PtCuAl, (110) film, about 8 Å thick, with Co for the outermost Cu by DFT (r2SCAN) → theoretical band gap 0.00 eV
SnGa₂MgN₄ (space group Pm, #6), neutral interstitial O, cell size N_atoms = 32 by DFT (PBEsol) → theoretical widest gap near the Fermi level 0.909 eV, theoretical gap between filled and empty levels 0.909 eV
Co₅Fe (101̄0) (space group P6̄2m, #189), 14.8 Å slab by DFT (r2SCAN) → work function 4.43 eV
ZrGe₂O₆ (101̄0) (space group P3̄1m, #162), 12.7 Å slab by hybrid DFT (HSE06) → ionization potential 8.24 eV
Al₃PtTaTi (010) (space group Amm2, #38), 11.6 Å slab by HISS → work function 4.27 eV
Hf₃ScTe₈ (space group C2/m, #12) by HSE06+D3(BJ) → density of states within about 0.4 eV of the Fermi level 0.226 states/eV per atom
Au₄Sr₂Ba₂As₃P (space group C2, #5) by PET-MAD-S 1.6 (machine-learned potential) → bulk modulus 60 GPa
Ga5PAs4 (space group I-4m2) by DFT (PBEsol) → volume 22.1 Å³ per atom
Sb2OS2 (space group Cmc21), (110) surface, 3.7 Å film by DFT (PBEsol) → mean distance to the nearest neighbour 2.187 Å, distance between the film's outermost nuclei 2.835 Å, shortest distance between two atoms 1.952 Å
Cd4ZnSeTe4 (space group R3m), (11-20) surface, 6.7 Å film by DFT (r2SCAN) → surface energy 0.29 J/m²
MgAg8In2 (space group C2/m), (001) surface, 12.6 Å film by MS-PBEl (remark: doubtful: it includes the strain energy of another functional's geometry) → surface energy 0.84 J/m²
ZnHgCdS₃ (100) (space group P2₁, #4), 12.0 Å slab by r²SCAN+D3(BJ) → surface energy 0.48 J/m²
Fe2Pt3 (space group Fdd2) by PET-OMat-S (machine-learned potential) → volume 14.6 Å³ per atom
Ni₁₂FeMn₃ (space group Cmmm, #65), neutral interstitial H, cell size N_atoms = 32 by DFT (PBEsol) → density of states within about 0.4 eV of the Fermi level 0.924 states/eV per atom, spin polarisation near the Fermi level 2.97 %, net spin moment of the cell 38.08 μB, largest spin moment on one atom 3.141 μB
BiGa₂In₆ (010) (space group C2/m, #12), 7.0 Å slab by hybrid DFT (HSE06) (remark: doubtful: it includes the strain energy of another functional's geometry) → surface energy 0.33 J/m²
Al₃Zr₂Hf₂ (space group Cmmm, #65), neutral interstitial C, 28-atom cell, chemical potentials of the pure elements by vdW-DF3-opt1 (remark: doubtful: it includes the strain energy of another functional's geometry) → defect formation energy 1.01 eV
Mn4AlSnC2 (space group P-6m2) by DFT (PBEsol) (remark: not the ground state) → transverse speed of sound in a polycrystal 3.540 km/s, elastic Debye temperature 520.2 K
Sr3CaAl8 (space group P3m1), Ga substituting for Al (site 1 of 4), 1 in 24 by DFT (r2SCAN) → density of states within about 0.4 eV of the Fermi level 0.452 states/eV per atom
Ba2Sr2Au2O (space group I4/mmm) by TM (remark: doubtful: it includes the strain energy of another functional's geometry) → energy of mixing from Ba4Au2O and Sr4Au2O in the I4/mmm structure 69.53 meV/atom
AgAu₉Mg₂ (space group P4/mmm, #123), Cd dopant on a Mg site, on 1 of 4 sublattice sites by DFT (r2SCAN) → lattice constant a 4.122 Å, lattice constant c 12.32 Å, mean distance from the doped site to its 12 nearest neighbours 2.928 Å, change in volume per atom 0.737 %
Y3PtAuAgIn3 (space group P3), neutral In interstitial, 27-atom cell, from the pure elements by DFT (PBEsol) → defect formation energy 2.44 eV
Zn₂Ge₂TeSe (space group Pm, #6) by DFT (PBEsol) → density 6.480 g/cm³, mean distance to the nearest neighbour 2.643 Å, mean distance from Te to its 6 nearest neighbours 2.839 Å, mean distance from Se to its 6 nearest neighbours 2.717 Å
Ni₈PdPt₆ (space group C2/m, #12), neutral Ni-on-Pt antisite defect (site 1 of 2), cell size N_atoms = 30 by DFT (r2SCAN) → density of states within about 0.4 eV of the Fermi level 1.019 states/eV per atom, spin polarisation near the Fermi level -63.12 %, net spin moment of the cell 18.98 μB, largest spin moment on one atom 0.994 μB
RuSr₂NaO₆ (space group P2₁/c, #14), neutral Na-on-Sr antisite defect, 40-atom cell, chemical potentials of the pure elements by DFT (PBEsol) (remark: doubtful) → defect formation energy 4.05 eV